Computed values

ωB97M-V/SMD//B3LYP-D4 run on the aqueous cleavage of the Si-N bond of SiF3-N(SiH3)2 (a cluster model of silicon nitride) by H2F3⁻, 3 further explicit waters, etchant at 1 mol/L, associative path (remark: this method missed its lab check; no saddle was found, so a constrained structure stands in for it) finished: electronic energy of the fourth transition state (Si–N bond breaking) with respect to the isolated reactants = -126.7 kJ mol⁻¹
ωB97M-V/SMD//B3LYP-D4 run on HF-mediated Ge–O cleavage of GeF3-OSiH3 in water (cluster model for the oxide of SiGe), 3 extra explicit H2O, [etchant] = 1 M, associative pathway (remark: this method missed its lab check) finished: Eel(TS4, H transfer) − Eel(separated reactants) = -97.5 kJ mol⁻¹, E(adduct INT4) − E(separated reactants) = -98.6 kJ mol⁻¹, TS5 electronic energy for the Ge–O scission step referenced to the reactants at infinite separation = -71.2 kJ mol⁻¹, electronic energy change from the isolated reactants to the product complex = -119.6 kJ mol⁻¹
ωB97M-V/SMD//B3LYP-D4 run on the aqueous cleavage of the Ge-O bond of GeF3-OSiH3 (a cluster model of SiGe's oxide) by F⁻, 3 further explicit waters, etchant at 1 mol/L, associative path (remark: this method missed its lab check) finished: electronic energy of the fourth transition state (Ge–O bond breaking) with respect to the isolated reactants = -127.1 kJ mol⁻¹, electronic energy change from the isolated reactants to the product complex = -150.7 kJ mol⁻¹
ωB97M-V/SMD//B3LYP-D4 run on the aqueous cleavage of the Si-N bond of Si(OSiH3)(NH2)2-NHSiH3 (a cluster model of silicon oxynitride) by water (helped by H3PO4), 3 further explicit waters, etchant at 1 mol/L, associative path (remark: this method missed its lab check) finished: Eel(TS4, H transfer) − Eel(separated reactants) = -130.5 kJ mol⁻¹, E(adduct INT4) − E(separated reactants) = -140.8 kJ mol⁻¹, TS5 electronic energy for the Si–O scission step referenced to the reactants at infinite separation = -110.8 kJ mol⁻¹, electronic energy ΔE of intermediate 5 (adduct) with respect to the free reactants = -131.9 kJ mol⁻¹, electronic energy of the sixth transition state relative to the separated reactants (2 H transfers) = -84.0 kJ/mol, electronic energy of the sixth intermediate relative to the separated reactants (adduct) = -99.2 kJ/mol
ωB97M-V/SMD//B3LYP-D4 run on aqueous cleavage of the Si-F bond of SiF3-F by HO2⁻ (keeping its O-O bond), 3 extra explicit H2O, [etchant] = 1 M, associative pathway (remark: this method missed its lab check) finished: electronic energy of the fourth transition state relative to the separated reactants (Si-F breaks and 3 H transfers) = -97.0 kJ/mol, electronic energy change from the isolated reactants to the product complex = -122.4 kJ mol⁻¹
ωB97M-V/SMD//B3LYP-D4 run on aqueous SiF3-OSiH3 + H2PO4⁻ reaction (Si–O cleavage, SiO2 cluster model), 3 extra explicit H2O, [etchant] = 1 M, associative pathway (remark: this method missed its lab check) finished: Eel(TS4, H transfer) − Eel(separated reactants) = -57.2 kJ mol⁻¹, E(adduct INT4) − E(separated reactants) = -69.0 kJ mol⁻¹, TS5 electronic energy for the Si–O scission step referenced to the reactants at infinite separation = -51.5 kJ mol⁻¹, electronic energy change from the isolated reactants to the product complex = -70.9 kJ mol⁻¹
ωB97M-V/SMD//B3LYP-D4 run on attack by two HF(aq) on the SiN_x model cluster SiF3-NHSiH3 with rupture of the Si–N bond, microsolvated by 3 additional H2O, c(preassociated etchant) = 1 mol/L, associative path (remark: this method missed its lab check; no saddle was found, so a constrained structure stands in for it) finished: electronic energy of the fourth transition state (Si–N bond breaking) with respect to the isolated reactants = -89.1 kJ mol⁻¹
ωB97M-V/SMD//B3LYP-D4 run on aqueous SiF3-OSiH3 + NH2O⁻ reaction (Si–O cleavage, SiO2 cluster model), 3 extra explicit H2O, [etchant] = 1 M, associative pathway (remark: this method missed its lab check) finished: electronic energy of the fourth transition state relative to the separated reactants (Si-O forms) = -122.7 kJ/mol, E(adduct INT4) − E(separated reactants) = -158.8 kJ mol⁻¹, electronic energy of the fifth transition state relative to the separated reactants (Si-O breaks and H transfer) = -93.3 kJ/mol, electronic energy change from the isolated reactants to the product complex = -140.2 kJ mol⁻¹
ωB97M-V/SMD//B3LYP-D4 run on Si–O scission by H3PO4(aq) in the SiF3-OAs(OH)2 cluster representing As-doped oxide, 3 extra explicit H2O, [etchant] = 1 M, associative pathway (remark: this method missed its lab check) finished: electronic energy of the fourth transition state (Si–O bond breaking) with respect to the isolated reactants = -32.5 kJ mol⁻¹, electronic energy change from the isolated reactants to the product complex = -44.2 kJ mol⁻¹
ωB97M-V/SMD//B3LYP-D4 run on oxidation of the Si–Si bond in the silicon cluster model Si(SiH3)2F-SiH3 by HO2⁻ in aqueous solution, 3 extra explicit H2O, [etchant] = 1 M, multistep oxidation pathway (remark: this method missed its lab check) finished: electronic energy of the fourth transition state relative to the separated reactants (Si-O forms, Si-Si breaks, O-O breaks and H transfer) = -59.3 kJ/mol, electronic energy change from the isolated reactants to the product complex = -609.2 kJ mol⁻¹
ωB97M-V/SMD//B3LYP-D4 run on the aqueous cleavage of the Ge-Ge bond of GeHF2-GeH3 (a cluster model of germanium) by F⁻, 3 further explicit waters, etchant at 1 mol/L, associative path (remark: this method missed its lab check) finished: Eel(TS4, H transfer) − Eel(separated reactants) = 58.6 kJ mol⁻¹, electronic energy change from the isolated reactants to the product complex = -70.1 kJ mol⁻¹
ωB97M-V/SMD//B3LYP-D4 run on the aqueous cleavage of the Si-Si bond of SiH2(SiH3)-SiH3 (a cluster model of silicon) by F⁻, 1 further explicit water, etchant at 1 mol/L, associative path (remark: this method missed its lab check; with so few waters the separated reactants lie too high, so the etchant seems too reactive) finished: Eel(TS4, H transfer) − Eel(separated reactants) = 21.1 kJ mol⁻¹, electronic energy change from the isolated reactants to the product complex = -101.7 kJ mol⁻¹